Simulation summary

r²SCAN+rVV10 run on bare Ru(0001), O atom (bonded to C, and to Ru of the surface; one of 2 alike) of intact adsorbed CoCp(CO)2, coverage 0.99 per nm² (remark: at best metastable, as a reacted form is lower) finished: O-C bond distance = 1.25 angstrom, distance from adsorbate O to the bonded surface Ru atom = 2.16 angstrom, height h above the top non-H atom of the adsorbate-free slab = 2.1 angstrom
r2SCAN meta-GGA run on amorphous In-Ga-Zn-O (In:Ga:Zn = 1:3:2), O atom (bonded to 2 Ga and 1 Zn; 3.53 Å from the defect) at interstitial H (charge -1; as a hydroxyl; nearest metals Zn at 2.4 Å, In at 2.7 Å, In at 2.8 Å, Ga at 2.8 Å and Ga at 3.0 Å) (remark: such values missed their lab check; a learned potential made the glass; it may ionize in a larger cell; metals trap two of the electrons, and in HSE06 such forms are almost never as stable as charge +1; the sign means little, as η is near 1) finished: ¹⁷O quadrupolar coupling constant C_Q = 4.26 MHz, EFG asymmetry parameter η = 0.90
rev-vdW-DF2//r²SCAN+rVV10 run on (0001)-oriented α-quartz (SiO2) with 9.7 × 10¹⁴ geminal surface hydroxyls per cm², etch step (*O)SiCl3 + HCl(g) + H2O(g) → *OH + H2O(g) + SiCl4(g) (HCl breaking the last Si-O back bond, with H2O as the proton's relay; once the site has reacted with 1 HCl), cell area 1.44 nm² (remark: r2SCAN+rVV10 missed its lab check on barriers; a lower adsorbed state, with the proton already passed, may exist) finished: ΔE‡ relative to the adsorbed reactants = 1.21 eV
DD-PBE0 run on N_O defect in a-In-Zn-O (In/Zn = 5/1), oxygen site, original nearest neighbors: Zn 2.07 Å, In 2.16 Å, In 2.19 Å, In 2.33 Å (remark: a learned potential made the glass; not checked against measurements, and a related check on crystals missed; a single hole may be bound too weakly; one site in one model; includes a lasting rearrangement of the glass) finished: transition level ε(+/0) measured down from the CBM = 0.22 eV, transition level ε(+/0) measured from the VBM = 2.32 eV
RPBE//rev-vdW-DF2 run on SiCl3* -> SiCl2* + Cl* on RhSi(011) with the MnP structure, Si-terminated, in the b < a < c setting (remark: not checked against measurements) finished: reaction energy E_rxn, non-interacting separate adsorbates = -0.79 eV
r²SCAN with semicore states run on amorphous In-Ga-Zn-O (In:Ga:Zn = 3:1:2), O atom (bonded to 1 In, 1 Ga and 2 Zn at 1.97 to 2.24 Å), defect-free, melt-quenched sample 5 (remark: such values missed their lab check; a learned potential made the glass) finished: ¹⁷O quadrupolar coupling constant C_Q = 2.87 MHz
HSE06 on r²SCAN geometries run on amorphous InGaZnO4 of low density (4.75 g/cm³), O atom (neighbours Ga at 1.86 Å (which has 4 O), Ga at 1.92 Å (4 O), In at 2.10 Å (5 O); 2.63 Å from the defect) at an O vacancy holding one H (charge +1; as H on metal; the missing O was bonded to 1 In, 2 Ga and 1 Zn; nearest metals Ga at 1.9 Å, Ga at 2.2 Å, In at 2.3 Å, Zn at 2.5 Å and Ga at 3.0 Å) (remark: such values missed their lab check; a learned potential made the glass) finished: ¹⁷O quadrupolar coupling constant C_Q = 5.85 MHz, EFG asymmetry parameter η = 0.46
RPBE run on CH2 adsorbed on bare TiSi2(001), Strukturbericht type C54, molecularly adsorbed at 0.64 per nm² (remark: the thin slab distorts; the surface is metastable, as it has a lower form) finished: shortest interfacial C-Si bond, adsorbate C to substrate Si = 1.96 angstrom
LAK on r²SCAN geometries run on amorphous In-Ga-Zn oxide (In:Ga:Zn = 2:1:1), O atom (neighbours In at 2.05 Å (which has 5 O), In at 2.15 Å (5 O), Zn at 2.20 Å (4 O), In at 2.23 Å (6 O); 2.61 Å from the defect) at interstitial H (charge -1; as H on metal; nearest metals Zn at 1.7 Å, In at 1.9 Å, In at 2.6 Å, Zn at 2.7 Å and In at 3.0 Å) (remark: such values missed their lab check; a learned potential made the glass; usually not the lowest form at this charge) finished: ¹⁷O quadrupolar coupling constant C_Q = 3.04 MHz, EFG asymmetry parameter η = 0.73
r²SCAN + a Boltzmann size-effect model run on D022 NbPd3 (No. 139), orientation-averaged, single crystal, diffuse surface scattering (p = 0) (remark: not checked against measurements; its bulk resistivity comes from a calculation that missed its lab check) finished: film resistivity ρ at t = 5 nm, T = 295 K = 28.7 micro-ohm cm, film resistivity ρ at t = 10 nm, T = 295 K = 21.6 micro-ohm cm, film resistivity ρ at t = 20 nm, T = 295 K = 17.7 micro-ohm cm, film resistivity ρ at t = 50 nm, T = 295 K = 15.3 micro-ohm cm
detailed balance with unit sticking on optB88-vdW//rev-vdW-DF2 run on CH3I(ads) on Co(0001) (remark: the same calculation in rev-vdW-DF2 missed its lab check on binding energies) finished: log10 of the rate constant for desorption in s⁻¹ at 200 °C = 5.6, log10 of the rate constant for desorption in s⁻¹ at 300 °C = 7.1, log10 of the rate constant for desorption in s⁻¹ at 400 °C = 8.2
PBE0-D3(BJ)//ωB97X-D3(BJ) run on the gas-phase dissociative ionization e⁻ + InH3(OH2) → InH2(OH2)⁺ + H + 2 e⁻ (remark: not checked against measurements) finished: reaction threshold energy from thermochemistry at 0 K = 8.79 eV
HSE06 hybrid DFT run on an O vacancy with added 2 H near the interface of amorphous Al2O3 on amorphous InGaZnO4, 1.6 Å into the amorphous InGaZnO4 from interface 2 (remark: one site in one model; the passivant doesn't stay bonded at the defect) finished: total spin magnetization in charge state 0 = 0.00 μB
rev-vdW-DF2 run on MoO2Cl(ads) on Si-terminated MoSi2(112), tetragonal phase (remark: this method missed its lab check; the surface itself rearranges) finished: binding energy to the surface (negative if bound) = -4.80 eV, E_f (vs. Mo(s), HCl(g), H2O(g), H2(g)) = -3.02 eV
ωB97M-V//ωB97X-D3(BJ) run on IrCl(OH)⁻ formation by electron attachment to gas-phase IrCl2(OH) with loss of a neutral chlorine atom (remark: not checked against measurements; a ground state's spin is unsure) finished: reaction threshold energy from thermochemistry at 0 K = 0.16 eV
RPBE + harmonic transition-state theory on rescaled r²SCAN geometries and vibrations run on Hf (P63/mmc), O migration by the interstitial mechanism, in the fastest direction, nearly isotropic, under 1 bar of O2, as if the solution stayed dilute and no compound formed (remark: the same calculation in r2SCAN missed its lab check on diffusivities; beyond the dilute limit, so only a formal value) finished: log₁₀[Φ/(atoms m⁻¹ s⁻¹)] at 100 °C = 59.6, log₁₀[Φ/(atoms m⁻¹ s⁻¹)] at 400 °C = 41.0, log₁₀[Φ/(atoms m⁻¹ s⁻¹)] at 800 °C = 32.5
HSE06 ΔSCF on r²SCAN geometries run on amorphous In-Ga-Zn oxide (In:Ga:Zn = 5:1:6), Ga atom (with a share of the trapped electrons; neighbours O at 1.82, 1.91, 2.02 and 2.03 Å; nearest metal In at 2.85 Å; 1.67 Å from the defect) at an O vacancy (charge 0; the missing O was bonded to 1 In, 1 Ga and 2 Zn; nearest metals Ga at 1.7 Å, In at 1.8 Å, Zn at 1.9 Å, Zn at 2.8 Å and Zn at 2.9 Å) (remark: not checked against measurements; a learned potential made the glass) finished: XPS chemical shift ΔE_b of the Ga 2p level relative to its mean in the defect-free film = -0.41 eV
r²SCAN-D4//ωB97X-D3(BJ) run on appearance of O⁺ from gaseous Ti(O)H under electron impact (co-products: TiH + 2 e⁻) (remark: not checked against measurements) finished: reaction threshold energy from thermochemistry at 0 K = 20.74 eV
r2SCAN meta-GGA run on amorphous In-Ga-O with In:Ga = 1:5, In atom (neighbours O at 2.06, 2.07, 2.11, 2.15 and 2.23 Å; nearest metal Ga at 3.08 Å; 3.52 Å from the defect) at an O vacancy (charge +1; the missing O was bonded to 4 Ga; nearest metals Ga at 1.9 Å, Ga at 2.2 Å, Ga at 2.3 Å, Ga at 2.4 Å and Ga at 3.5 Å) (remark: a learned potential made the glass; it may ionize in a larger cell; this form is never the stable one in HSE06) finished: atomic s spin population ρ_s in the PAW sphere = 0.004 electrons, p component of the local spin magnetization in the PAW sphere = 0.000 electrons, local d spin magnetization in the PAW sphere = 0.000 electrons
ωB97M-V without VV10//ωB97X-D3(BJ) run on gaseous SnH, name: tin monohydride (remark: not checked against measurements) finished: mean static electronic polarisability = 8.50 Å3
rev-vdW-DF2//r²SCAN+rVV10 run on hydrogen-passivated (2×1) reconstruction of the silicon (001) surface, outside the reaction site, reaction SiHCl3(g) → SiHCl2* + Cl* (dissociative adsorption) at neighbouring atoms of two dimers in one row (bare Ge and bare Ge), 2.36 nm² supercell (remark: r2SCAN+rVV10 missed its lab check on barriers) finished: forward reaction barrier from the adsorbed state = 0.15 eV, relative energy of the transition state (zero = separated reactants) = -0.26 eV, reverse reaction barrier = 1.61 eV, effective energy barrier (largest climb from any state to any later state on the path) = 0.15 eV
ωB97M-V/SMD//B3LYP-D4 run on aqueous Si(OH)3-F + H3PO4 reaction (Si-F cleavage), 3 extra explicit H2O, [etchant] = 1 M, associative pathway (remark: this method missed its lab check) finished: overall free-energy barrier ΔG‡ (25 °C, largest climb from the reactants or any earlier minimum) = 69.5 kJ mol⁻¹, log10 of the reaction rate per bond in 1/s from the Eyring equation at 25 °C with 1 M etchant = 0.6, Eyring log(k_2/M⁻¹ s⁻¹) per bond at 25 °C and infinite dilution = 0.6
optB88-vdW//rev-vdW-DF2 run on the reaction Al(CH3)3Cl* + WCl5* → Al(CH3)2Cl* + W(CH3)Cl5* on W(110) (remark: the same calculation in rev-vdW-DF2 missed its lab check; a bond is so stretched that an adsorbate may be little more than its pieces; the path may not begin at the reactant's pose; only an estimate, as no saddle converged; the top lies below the separated reactants or products) finished: E_TS − E_IS, with the reactants adsorbed separately as the initial state = 1.70 eV
ωB97M-V//ωB97X-D3(BJ) run on gaseous As2, name: diarsenic finished: As 4p contribution to the orbital occupied by the extra electron at the optimized anion geometry = 97 %, r_rms of the extra electron's orbital in the relaxed anion = 2.2 angstrom